Simulation summary

Hg [P6₃/mmc], spin-restricted; r²SCAN; energy of formation: 0.00 eV per atom
CsNbBr3Cl3 [R3m]; HSEsol; energy of formation: -1.45 eV per atom
potassium magnesium chromium fluoride (K₂MgCrF₆) [P4/mmm]; r²SCAN; energy of formation: -3.21 eV per atom
CaCu5-type LaCo₅ [P6/mmm]; GGA-PBE; energy of formation: -0.01 eV per atom
Lu₂SF₄ [R3̄m]; r²SCAN+rVV10; energy of formation: -3.90 eV per atom
gold scandium fluoride (AuScF₈) [C2/m]; r²SCAN+rVV10; energy of formation: -2.28 eV per atom
NiRh2S4 [Fd-3m]; r²SCAN; energy of formation: -0.59 eV per atom
ordered KSn₀.₅Si₀.₅ [C2/c]; r²SCAN; energy of formation: -0.22 eV per atom
lithium strontium arsenide (Li₂SrAs₂) [P2₁/m]; HSEsol; energy of formation: -0.91 eV per atom
niobium iron carbide (Nb₂FeC) [P6₃/mmc]; GGA-PBE; energy of formation: -0.18 eV per atom
Li₂MoSiO₅ [P4/nmm], spin-restricted; r²SCAN; energy of formation: -2.35 eV per atom
Fe₃OCl₅ [Cm]; r²SCAN+rVV10; energy of formation: -1.20 eV per atom
ScZr2Cl3 [C2/m]; r²SCAN+D4; energy of formation: -1.64 eV per atom
lead platinum oxide (Pb₂PtO₆) [Pnnm], spin-restricted; r²SCAN; energy of formation: -0.82 eV per atom
iron cobalt silicide (FeCoSi) [Pnma]; r²SCAN; energy of formation: -0.20 eV per atom
Sr-Ni compound SrNi₃ [R3̄m]; GGA-PBEsol; energy of formation: -0.02 eV per atom
sodium rhodium silicide (NaRh₂Si₂) [I4/mmm]; GGA-PBEsol; energy of formation: -0.67 eV per atom
Tb2S3 [R-3c]; r²SCAN; energy of formation: -2.40 eV per atom
alpha-PbF₂; r²SCAN+rVV10; energy of formation: -2.59 eV per atom [observed: formation enthalpy = -664 kJ/mol (orthorhombic)]
CsK [Cmcm]; GGA-PBE; energy of formation: 0.01 eV per atom
cesium iron zinc arsenide (CsFe₂Zn₂As₃) [P4mm]; r²SCAN; energy of formation: -0.30 eV per atom
cesium lanthanum aluminum silicide (CsLaAl₄Si₄) [P3̄m1]; r²SCAN; energy of formation: -0.25 eV per atom
copper zinc gallium selenide (CuZn₂GaSe₄) [P4̄2m]; r²SCANh; energy of formation: -0.76 eV per atom
nickel scandium oxide (NiScO₃) [R3]; r²SCAN+U+rVV10; energy of formation: -2.39 eV per atom